Simulation summary

formula & space group & method & remark & result \\
\hline
Ca$_{2}$Zr$_{3}$O$_{8}$ & C2/m, No. 12 & r2SCAN & - & C$_{11}$ 172 GPa; C$_{12}$ 61.3 GPa; C$_{13}$ 81.3 GPa; C$_{22}$ 258 GPa; C$_{23}$ 107 GPa; C$_{33}$ 207 GPa \\
RhIrIn$_{4}$ & P4/mmm, No. 123 & r2SCAN & - & C$_{11}$ 206 GPa; C$_{12}$ 40.4 GPa; C$_{13}$ 79.1 GPa; C$_{33}$ 249 GPa; C$_{44}$ 40.6 GPa; C$_{66}$ 30.4 GPa \\
Na$_{5}$SnP$_{3}$ & P2$_{1}$/c, No. 14 & r2SCAN & - & C$_{11}$ 62.7 GPa; C$_{12}$ 19.3 GPa; C$_{13}$ 25.2 GPa; C$_{22}$ 48.4 GPa; C$_{23}$ 19.2 GPa; C$_{33}$ 56.4 GPa \\
LaNi$_{2}$AsN & Cmcm, No. 63 & r2SCAN & - & C$_{44}$ 74.2 GPa; C$_{55}$ 87.1 GPa; C$_{66}$ 81.2 GPa \\
CsCr(NH$_{3}$)$_{6}$(ClO$_{4}$)$_{2}$Cl$_{2}$ & R$\bar{3}$, No. 148 & r2SCAN+U+rVV10 & - & C$_{15}$ 0.0 GPa \\
NbPdBi & I4/mmm, No. 139 & r2SCAN & elastically unstable & C$_{11}$ 123 GPa; C$_{12}$ 129 GPa; C$_{13}$ 74.3 GPa; C$_{33}$ 170 GPa; C$_{44}$ 34.6 GPa; C$_{66}$ 50.8 GPa \\
KSn(C$_{2}$O$_{4}$)F & P2$_{1}$/c, No. 14 & r2SCAN+rVV10 & - & C$_{11}$ 28.1 GPa; C$_{12}$ 6.2 GPa; C$_{13}$ 12.4 GPa; C$_{22}$ 58.6 GPa; C$_{23}$ 15.2 GPa; C$_{33}$ 45.1 GPa \\
Ni$_{5}$Zn & Cmmm, No. 65 & r2SCAN & - & C$_{44}$ 131 GPa; C$_{55}$ 131 GPa; C$_{66}$ 124 GPa \\
YSc3Sb4 & Cmmm & r2SCAN+rVV10 & - & C$_{44}$ 28.2 GPa; C$_{55}$ 70.7 GPa; C$_{66}$ 28.6 GPa \\
Ir$_{3}$AuBi$_{8}$ & R$\bar{3}$, No. 148 & r2SCAN+rVV10 & - & C$_{15}$ 1.0 GPa \\
ZnSnBi2 & I-42d & r2SCAN+rVV10 & - & C$_{11}$ 57.8 GPa; C$_{12}$ 34.7 GPa; C$_{13}$ 33.7 GPa; C$_{33}$ 60.2 GPa; C$_{44}$ 25.9 GPa; C$_{66}$ 26.2 GPa \\
Na2V(SO4)F3 & P-1 & r2SCAN+U & - & C$_{24}$ 10.7 GPa; C$_{25}$ -7.5 GPa; C$_{26}$ 11.3 GPa; C$_{34}$ -2.5 GPa; C$_{35}$ -1.0 GPa; C$_{36}$ 3.4 GPa \\